## C26H18Se2 in #2, at 0.5 GPa
rVV10 results
remark: doubtful: the cell isn't fully relaxed
lowest optical phonon at the zone centre (negative if imaginary): 33.95 cm⁻¹